Computed values

Formula, Space group, Method, Remark, Result, measured
TiO2(H), -, DFT-r2SCAN, -, density 3.45 g/cm³; cohesive energy 6.72 eV/atom, "density 3.46 g/cm³ (hollandite TiO2(H)); TiO2 (rutile, P42/mnm): cohesive energy 6.63 eV per atom"
F-43m InSb(100) on Fm-3m PbTe(100), -, r²SCAN+rVV10 with HSE06 band edges, -, valence offset (film less substrate) 0.503 eV; conduction offset (film less substrate) 0.334 eV, -
I4/mmm K2HgO2(001) on I4mm BaSrTi2O6(110) [perovskite (100)], -, r²SCAN+rVV10, -, work of separation 1.83 J/m²; shortest distance across 2.11 Å; interface dipole -4.19 eV, -
CaZrO3(010)/tetragonal PbTiO3(100), -, r²SCAN+rVV10 with HSE06 band edges, -, valence offset (film less substrate) -1.28 eV; conduction offset (film less substrate) 1.49 eV, -
ZrCoSi, Pnma, DFT-r2SCAN, the magnetic order is undecided, magnetic moment 0.27 μB per atom, -
Fm-3m Pt(100) on P4/nmm SmSF(001), -, r²SCAN+rVV10, -, shortest distance across 2.39 Å; interface dipole 0.765 eV, -